First-principles data

Compound, Case, Theory, Remark, Result
polar orthorhombic HfO2 (space group Pca2₁), (111) film at -3% biaxial strain, DFT-PBEsol, not checked against measurements, lattice constant a 5.158 angstrom; lattice constant b 4.966 angstrom; c-axis length 4.996 angstrom
planar-constrained hexagonal h-Al0.75Sc0.25N with 16.7% of the cations replaced by Ga, "clamped to the wurtzite phase's (0001) plane at +2% biaxial strain, one quasi-random Al28Sc12Ga8N48 cell", DFT (LDA), not checked against measurements, lattice constant a 3.271 angstrom; c-axis length 4.401 angstrom
"calcium and titanium co-doped AlN, rocksalt phase, at 16.7% and 16.7% of the cation sites, respectively", "stress-free, one quasi-random Al32Ca8Ti8N48 cell", DFT (LDA), not checked against measurements, lattice constant a 4.194 angstrom
"Ga,F-codoped polar orthorhombic ZrO2 (Pca2₁) with Ga on 12.5% of cation sites and F on 6.25% of anion sites", "stress-free, one quasi-random Zr28Ga4O60F4 cell", DFT-PBEsol, not checked against measurements, lattice constant a 5.283 angstrom; lattice constant b 5.024 angstrom; c-axis length 5.071 angstrom
"cation-anion co-doped bulk Al0.75Sc0.25N in the graphite-like hexagonal phase (sheets held planar, Zn replacing 2.08% of cations and O replacing 2.08% of anions)", "stress-free, one quasi-random Al35Sc12ZnN47O cell", r²SCAN+rVV10, not checked against measurements, lattice constant a 3.395 angstrom; c-axis length 4.257 angstrom
"anatase TiO2:Al (2 Al replacing Ti, 1 O vacancy, 8-formula-unit cell)", "lowest arrangement found, (001) film at 0% biaxial strain, space group P-1, the ideal anatase cell's axes a ≤ b", DFT-PBEsol, not checked against measurements; the anatase cell is partly reconstructed, "a 3.428 angstrom; lattice parameter b 3.646 angstrom; cell length c 10.265 angstrom; V/f.u. 31.32 Å^3; maximum absolute deviation of the lattice angles α, β, γ from 90° 12.0 deg"
anatase TiO2 supercell of 8 formula units with 2 Ti replaced by Sr and 2 O vacancies, "lowest arrangement found, stress-free, space group P-1, the ideal anatase cell's axes a ≤ b", DFT (LDA), not checked against measurements; the anatase cell is probably only metastable; the anatase cell is partly reconstructed, "a 3.675 angstrom; lattice parameter b 3.924 angstrom; cell length c 10.724 angstrom; V/f.u. 38.45 Å^3; maximum absolute deviation of the lattice angles α, β, γ from 90° 4.4 deg"
"magnesium and titanium co-doped Al0.67Sc0.33N, rocksalt phase, at 2.08% and 2.08% of the cation sites, respectively", "stress-free, one quasi-random Al30Sc16TiMgN48 cell", DFT-PBEsol, not checked against measurements, lattice constant a 4.220 angstrom
"scandium-doped ZrO2 in the polar Pca2_1 phase, Sc on 6.25% of cation sites with compensating V_O on 1.56% of O sites", "(111) film at -3% biaxial strain, one quasi-random Zr30Sc2O63 cell", r²SCAN+rVV10, not checked against measurements, lattice constant a 5.190 angstrom; lattice constant b 5.006 angstrom; c-axis length 5.055 angstrom
La-doped rutile TiO2 with 2 La replacing Ti and 1 O vacancy per 8 formula units, "lowest arrangement found, stress-free, space group P1, the ideal rutile cell's axes a ≤ b", DFT (LDA), not checked against measurements; the rutile cell is probably only metastable; the rutile cell is partly reconstructed, "a 4.974 angstrom; lattice parameter b 5.042 angstrom; cell length c 3.060 angstrom; V/f.u. 37.31 Å^3; maximum absolute deviation of the lattice angles α, β, γ from 90° 12.3 deg"
wurtzite-structure Al0.67Sc0.33N with 2.08% of its cation sites occupied by Y, "stress-free, one quasi-random Al31Sc16YN48 cell", hybrid DFT (HSE06), not checked against measurements, lattice constant a 3.278 angstrom; c-axis length 5.001 angstrom
"Ta,N-codoped polar orthorhombic Hf0.5Zr0.5O2 (Pca2₁) with Ta on 3.12% of cation sites and N on 1.56% of anion sites", "stress-free, one quasi-random Zr16Hf15TaO63N cell", r²SCAN+rVV10, not checked against measurements, lattice constant a 5.249 angstrom; lattice constant b 5.036 angstrom; c-axis length 5.062 angstrom